According to r²SCAN+rVV10 with HSE06 band edges, P6_3/m LaBr3 (10-11)/Pm-3m BaSnO3 (100) has a valence band offset (LaBr3 relative to BaSnO3) of 0.500 eV and a conduction band offset (LaBr3 relative to BaSnO3) of 2.32 eV. At the r²SCAN+rVV10 with HSE06 band edges level, F-43m InP (100)/P-31m BaSb2O6 (11-20) shows a valence band offset (InP relative to BaSb2O6) of 3.00 eV and a conduction band offset (InP relative to BaSb2O6) of -0.485 eV. According to r²SCAN+rVV10 with HSE06 band edges, P6_3/mmc WS2 (0001)/F-43m SiC (110), coincidence cell 3 has a valence band offset (WS2 relative to SiC) of 1.30 eV and a conduction band offset (WS2 relative to SiC) of 0.580 eV. According to r²SCAN+rVV10 with HSE06 band edges, R3m RbIO3 (11-20)/Fd-3m Si (110), coincidence cell 2 has a valence band offset (RbIO3 relative to Si) of -2.21 eV and a conduction band offset (RbIO3 relative to Si) of 0.266 eV. At the r²SCAN+rVV10 with HSE06 band edges level, F-43m GaP (110)/P-3m1 CaMg2As2 (0001) shows a valence band offset (GaP relative to CaMg2As2) of -0.181 eV and a conduction band offset (GaP relative to CaMg2As2) of 0.189 eV. According to r²SCAN+rVV10 with HSE06 band edges, P42/ncm AuBr(001) on Pnma MoO3(100) has a valence band offset (AuBr relative to MoO3) of 2.59 eV and a conduction band offset (AuBr relative to MoO3) of 1.89 eV. At the r²SCAN+rVV10 with HSE06 band edges level, P4mm BaTiO3 (100)/R-3m SrCN2 (01-12), coincidence cell 2 shows a valence band offset (BaTiO3 relative to SrCN2) of -1.03 eV and a conduction band offset (BaTiO3 relative to SrCN2) of -2.15 eV. At the r²SCAN+rVV10 with HSE06 band edges level, R-3m CuGaO2 (01-12)/F-43m InAs (100), coincidence cell 2 shows a valence band offset (CuGaO2 relative to InAs) of -0.843 eV and a conduction band offset (CuGaO2 relative to InAs) of 1.31 eV. According to r²SCAN+rVV10 with HSE06 band edges, Fm-3m Li2Se(111) on R-3c Al2O3(0001) has a valence band offset (Li2Se relative to Al2O3) of 2.19 eV and a conduction band offset (Li2Se relative to Al2O3) of -2.33 eV. According to r²SCAN+rVV10 with HSE06 band edges, P-3m1 Pr2O3 (0001)/I4/mmm Ca4As2O (001) (remark: 4f levels left out) has a valence band offset (Pr2O3 relative to Ca4As2O) of -2.84 eV and a conduction band offset (Pr2O3 relative to Ca4As2O) of 0.496 eV. At the r²SCAN+rVV10 with HSE06 band edges level, Fm-3m SnF3(111) on P63/mmc MoTe2(0001) shows a valence band offset (SnF3 relative to MoTe2) of -2.12 eV and a conduction band offset (SnF3 relative to MoTe2) of 0.642 eV. At the r²SCAN+rVV10 with HSE06 band edges level, Pca2_1 Bi2MoO6 (100)/F-43m BeTe (110) shows a valence band offset (Bi2MoO6 relative to BeTe) of -3.10 eV and a conduction band offset (Bi2MoO6 relative to BeTe) of -2.43 eV. At the r²SCAN+rVV10 with HSE06 band edges level, P-3m1 MgCl2 (0001)/P-3m1 CaMg2Sb2 (0001) shows a valence band offset (MgCl2 relative to CaMg2Sb2) of -5.55 eV and a conduction band offset (MgCl2 relative to CaMg2Sb2) of 0.278 eV. At the r²SCAN+rVV10 with HSE06 band edges level, P-4m2 CdZnTe2 (112) [zincblende (110)]/C2/m AlNbO4 (001), coincidence cell 2 shows a valence band offset (CdZnTe2 relative to AlNbO4) of 3.49 eV and a conduction band offset (CdZnTe2 relative to AlNbO4) of -0.0937 eV. At the r²SCAN+rVV10 with HSE06 band edges level, P4_2/nmc HfO2 (100)/Cmc2_1 Si2N2O (110), coincidence cell 2 shows a valence band offset (HfO2 relative to Si2N2O) of -0.820 eV and a conduction band offset (HfO2 relative to Si2N2O) of -1.17 eV. According to r²SCAN+rVV10 with HSE06 band edges, F-43m ZnSe (110)/P6_3/mmc WSe2 (0001) has a valence band offset (ZnSe relative to WSe2) of -0.975 eV and a conduction band offset (ZnSe relative to WSe2) of -0.0489 eV. At the r²SCAN+rVV10 with HSE06 band edges level, P-3m1 ZrS2 (0001)/P6_322 CaTa4O11 (11-20) shows a valence band offset (ZrS2 relative to CaTa4O11) of 1.70 eV and a conduction band offset (ZrS2 relative to CaTa4O11) of -1.58 eV. According to r²SCAN+rVV10 with HSE06 band edges, P4/mbm RbAlF4(111) on Fd-3m C(100), fit 2 has a valence band offset (RbAlF4 relative to C) of -4.50 eV and a conduction band offset (RbAlF4 relative to C) of -0.140 eV. At the r²SCAN+rVV10 with HSE06 band edges level, Cmc2_1 Mg2PN3 (100)/P4_2/mnm TiO2 (100) shows a valence band offset (Mg2PN3 relative to TiO2) of 2.14 eV and a conduction band offset (Mg2PN3 relative to TiO2) of 3.91 eV. According to r²SCAN+rVV10 with HSE06 band edges, I4/mmm Ba2ZnN2(001) on Fdd2 Ba3P4(010) has a valence band offset (Ba2ZnN2 relative to Ba3P4) of 0.561 eV and a conduction band offset (Ba2ZnN2 relative to Ba3P4) of 0.674 eV. According to r²SCAN+rVV10 with HSE06 band edges, P3_121 Se (10-10)/Cmc2_1 Si2N2O (110), coincidence cell 3 has a valence band offset (Se relative to Si2N2O) of 1.31 eV and a conduction band offset (Se relative to Si2N2O) of -3.77 eV. At the r²SCAN+rVV10 with HSE06 band edges level, P6_3/m Si3N4 (10-10)/I4/mmm Ba2ZrO4 (001) shows a valence band offset (Si3N4 relative to Ba2ZrO4) of 0.0656 eV and a conduction band offset (Si3N4 relative to Ba2ZrO4) of 1.25 eV. According to r²SCAN+rVV10 with HSE06 band edges, Ibam SiS2 (010)/P4/mbm KAlF4 (001) has a valence band offset (SiS2 relative to KAlF4) of 1.25 eV and a conduction band offset (SiS2 relative to KAlF4) of -4.57 eV. At the r²SCAN+rVV10 with HSE06 band edges level, I4/mmm CsAuCl3 (100)/P4_2/nmc ZrO2 (100), coincidence cell 4 shows a valence band offset (CsAuCl3 relative to ZrO2) of 0.837 eV and a conduction band offset (CsAuCl3 relative to ZrO2) of -4.02 eV. At the r²SCAN+rVV10 with HSE06 band edges level, R-3m NaHoS2(10-14) on Ia-3 La2O3(110) (remark: 4f levels left out) shows a valence band offset (NaHoS2 relative to La2O3) of 1.55 eV and a conduction band offset (NaHoS2 relative to La2O3) of -0.253 eV. At the r²SCAN+rVV10 with HSE06 band edges level, I4/mmm Ba2ZrO4(001) on Pbam PbZrO3(001) shows a valence band offset (Ba2ZrO4 relative to PbZrO3) of -0.552 eV and a conduction band offset (Ba2ZrO4 relative to PbZrO3) of 0.525 eV. According to r²SCAN+rVV10 with HSE06 band edges, Imma Ca3GeO (121)/F-43m GaAs (110) has a valence band offset (Ca3GeO relative to GaAs) of 0.987 eV and a conduction band offset (Ca3GeO relative to GaAs) of 0.291 eV. According to r²SCAN+rVV10 with HSE06 band edges, Imma Ca3GeO (121)/Ia-3 AgSbF6 (110) has a valence band offset (Ca3GeO relative to AgSbF6) of 3.31 eV and a conduction band offset (Ca3GeO relative to AgSbF6) of 0.580 eV. According to r²SCAN+rVV10 with HSE06 band edges, F-43m ScAuSn (110)/I-42d AgAlTe2 (101) has a valence band offset (ScAuSn relative to AgAlTe2) of 1.09 eV and a conduction band offset (ScAuSn relative to AgAlTe2) of -0.721 eV. At the r²SCAN+rVV10 with HSE06 band edges level, P-3m1 Nd2O3 (0001)/P6_3mc ZnO (0001)A (remark: 4f levels left out) shows a valence band offset (Nd2O3 relative to ZnO) of -0.264 eV and a conduction band offset (Nd2O3 relative to ZnO) of 2.49 eV. According to r²SCAN+rVV10 with HSE06 band edges, Pnma YCrO3 (110)/R-3 MgPdF6 (01-12) has a valence band offset (YCrO3 relative to MgPdF6) of 1.95 eV and a conduction band offset (YCrO3 relative to MgPdF6) of 2.14 eV. According to r²SCAN+rVV10 with HSE06 band edges, P-3m1 SrMg2As2(0001) on I-42m Cu2CdSnTe4(101) has a valence band offset (SrMg2As2 relative to Cu2CdSnTe4) of 0.00936 eV and a conduction band offset (SrMg2As2 relative to Cu2CdSnTe4) of 1.36 eV.